Formula, Space group, System, Theory, Result
ordered TiGe0.5Si0.5O4, I-4, on the lattice of Hf2GeSiO8, r²SCAN, average nearest-neighbor distance 1.795 Å; average distance from the Ti site to its 8 nearest neighbors 2.169 Å
Sr3SnGe5P6, Cm, on the lattice of Ca3SnGe5P6, r²SCAN, average nearest-neighbor distance 2.588 Å; average distance from the Sr site to its 6 nearest neighbors 2.994 Å
SrMgO4, C2, "+1.5% biaxial strain in the (100) plane, other dimensions held", HSE, average nearest-neighbor distance 1.755 Å; shortest bond length from O to its first coordination sphere 1.479 Å; first-shell O bond distance (max.) 1.479 Å
Sr4Sn3O10, I4/mmm, "+2.4% biaxial strain in the (100) plane, other dimensions held", r²SCAN, average nearest-neighbor distance 2.209 Å; shortest bond length from O to its first coordination sphere 2.035 Å; first-shell O bond distance (max.) 2.090 Å
Sn4Se5, I4/m, +4.5% shear strain between [100] and [001], r²SCAN, average nearest-neighbor distance 2.806 Å; shortest bond length from Sn to its first coordination sphere 2.800 Å; first-shell Sn bond distance (max.) 3.007 Å
tetragonal TiRh, -, +4.5% shear strain between [100] and [001], r²SCAN, average nearest-neighbor distance 2.647 Å; shortest bond length from Ti to its first coordination sphere 2.647 Å; first-shell Ti bond distance (max.) 2.950 Å
Y3Ni3Cd2N2, R-3m, on the lattice of Y3Ni3Zn2N2, r²SCAN, average nearest-neighbor distance 2.174 Å; first-shell ⟨d⟩ at the Cd site 2.574 Å
KSbI4, C2/m, "+1.5% biaxial strain in the (100) plane, other dimensions held", HSE06+D3, average nearest-neighbor distance 3.106 Å; shortest bond length from I to its first coordination sphere 2.999 Å; first-shell I bond distance (max.) 3.071 Å
Pt5Sn2, P4/mmm, "+2% uniaxial strain along [110], other dimensions held", r²SCAN, average nearest-neighbor distance 2.757 Å; shortest bond length from Sn to its first coordination sphere 2.723 Å; first-shell Sn bond distance (max.) 2.899 Å
ordered Ge0.5Si0.5O2, Cmmm, on the lattice of SnSiO4, GGA-PBEsol, average nearest-neighbor distance 1.893 Å; average distance from the Ge site to its 6 nearest neighbors 1.976 Å
NbMoS4, -, "2D sheet, +4% biaxial strain in its plane", r²SCAN, average nearest-neighbor distance 2.456 Å; thickness t measured between outermost atomic centres 3.022 Å; shortest bond length from S to its first coordination sphere 2.446 Å; first-shell S bond distance (max.) 2.517 Å
scandium(III) telluride (Sc2Te3), Fddd, "+1.5% biaxial strain in the (100) plane, other dimensions held", HSE, average nearest-neighbor distance 2.910 Å; shortest bond length from Te to its first coordination sphere 2.906 Å; first-shell Te bond distance (max.) 2.989 Å